Simulation summary

DFT-HSE06 run on tetragonal IrIn2 (I4/mcm, #140) finished: computed energy band gap = 0.00 eV
mBEEF run on tetragonal CsAgCdTe2 (I-4m2, #119) finished: computed minimum direct band gap = 1.406 eV
DFT (LDA) run on tetragonal Pd2AgSn (P4/mmm, #123), constrained to the Au2AgSn lattice (remark: doubtful) finished: mean Fermi speed = 6.968 10⁵ m/s
DFT-PBEsol run on cubic CrAg3S4 (P-43m, #215), constrained to the CrAg3Se4 lattice finished: net spin moment = 0.14 Bohr magnetons per atom
PET-OMat-S (machine-learned potential) run on hexagonal Sc3Co (P6_3/mmc, #194), constrained to the Sc3Sn lattice (remark: without LO-TO splitting) finished: top zone-centre optical mode = 245 cm-1
vdW-DF-C09 run on orthorhombic CuSiSO2 (Pmc2_1, #26), under 1 GPa (remark: doubtful: the run may have ended in a false, metastable or unconverged electronic or spin state) finished: max. atomic spin moment ms = 0.000 μ_B
DFT-r2SCAN run on orthorhombic W2PtIr (Amm2, #38) finished: formation energy from the elements = -0.13 eV per atom
DFT-HSE06 run on trigonal Mo2Zn (P-3m1, #164) finished: frequency of the lowest Γ-point optical mode (negative values denote imaginary frequencies) = 128.8 cm-1
Stillinger-Weber (force field) run on trigonal Hg6SSe4Te (P3m1, #156) (remark: without LO-TO splitting) finished: top zone-centre optical mode = 331 cm-1
DFT-r2SCAN run on Zn4S3Te (P3m1) finished: computed energy band gap = 0.74 eV
DFT-PBEsol run on hexagonal Ti2PtLiIn2 (P-6m2, #187) finished: mean atomic volume = 17.0 A^3/atom
PBEsol+SOC run on trigonal HfV2S3Se3 (P3m1, #156) finished: density of states within about 0.2 eV of the Fermi energy = 0.452 states/eV per atom, max. atomic spin moment ms = 1.130 μ_B, largest absolute orbital contribution to an atom's magnetic moment = 0.013 μ_B
r2SCAN+rVV10 run on tetragonal HfZrCu (P4/mmm, #123), constrained to the HfTiCu lattice finished: computed energy band gap = 0.00 eV
GW (G0W0@HSE06) run on tetragonal KAuSi2 (P4/mmm, #123) finished: computed minimum direct band gap = 1.651 eV
DFT-r2SCAN run on trigonal Al2NP (P3m1, #156) finished: cell length a = 3.463 Å, c-axis lattice parameter = 5.755 Å, crystallographic density Dx = 2.749 g/cm^3, mean nearest-neighbour (NN) spacing = 2.022 Å, minimum first-shell distance around Al = 1.893 Å, longest Al bond length in the first coordination shell = 2.058 Å
PET-OMAD-S (machine-learned potential) run on Heusler ScAu2Al finished: formation energy from the elements = -0.73 eV per atom
CHGNet 0.3.0 (machine-learned potential) run on cubic Cs2LiMoF6 (Fm-3m, #225) finished: mean atomic volume = 17.4 A^3/atom
DFT-r2SCAN run on BaLi2HfSe3S (Cm) finished: mean atomic volume = 26.6 A^3/atom
DFT-PBEsol run on orthorhombic ScZr4Mg (Cmmm, #65) finished: frequency of the lowest Γ-point optical mode (negative values denote imaginary frequencies) = 31.98 cm-1
DFT-HSE06 run on tetragonal Pd4CuGaP (P4/mmm, #123) finished: mean atomic volume = 14.4 A^3/atom
DFT-r2SCAN run on monoclinic Zn2Zr3O8 (C2/m, #12) finished: crystallographic density Dx = 5.320 g/cm^3, mean nearest-neighbour (NN) spacing = 2.040 Å, cell length a = 9.747 Å, unit cell dimension b = 6.275 Å, c-axis lattice parameter = 5.506 Å, interaxial angle β in the conventional cell = 99.25 deg
MACE-MPA-0+D3(BJ) (machine-learned potential) run on monoclinic Na2YSbSe4 (P2/m, #10) finished: formation energy from the elements = -1.25 eV per atom
r2SCAN+rVV10 run on hexagonal Rb6ICl5 (P-62m, #189) (remark: doubtful) finished: hole effective mass (harmonic mean over directions) = 3.349 m_0
r2SCAN+SOC run on hexagonal LaCuGe (P-6m2, #187) finished: density of states within about 0.2 eV of the Fermi energy = 0.548 states/eV per atom, mean Fermi speed = 2.499 10⁵ m/s
LAK run on orthorhombic ordered Ga0.25Al0.75P0.75Sb0.25 (Amm2, #38) finished: electron band mass = 0.19 m_0
r2SCAN+D4 run on tetragonal LaLuCu2O2Se2 (P4mm, #99), ε_[100] = -0.8%, uniaxial finished: computed minimum direct band gap = 1.533 eV
DFT-r2SCAN run on Au2Ca2BiSb (P-4m2) finished: computed energy band gap = 0.00 eV
DFT-HSE06 run on orthorhombic MgZn2Te3 (C222_1, #20) finished: computed energy band gap = 2.47 eV
DFT-PBEsol run on AlSb (F-43m), -3.6% biaxial strain in the (001) plane, other dimensions held finished: frequency of the lowest Γ-point optical mode (negative values denote imaginary frequencies) = 336.4 cm-1
PBEsol+DMFT run on orthorhombic CaMnRhAs2 (F222, #22) finished: computed energy band gap = 0.00 eV
DFT-PBEsol run on rhombohedral H4PbNCl3 (R3, #146), shear strain of +3.38% between the [1-100] and [0001] directions finished: frequency of the lowest Γ-point optical mode (negative values denote imaginary frequencies) = 57.85 cm-1, average high-frequency dielectric constant = 3.639, isotropically averaged refractive index n(λ → ∞) = 1.908
DFT-PBEsol run on Sc3GaAlN5 (R3m), +1.5% uniaxial strain along [0001] finished: frequency of the lowest Γ-point optical mode (negative values denote imaginary frequencies) = 57.85 cm-1, average high-frequency dielectric constant = 6.451, isotropically averaged refractive index n(λ → ∞) = 2.540, optical anisotropy Δn (ne − no) = -0.063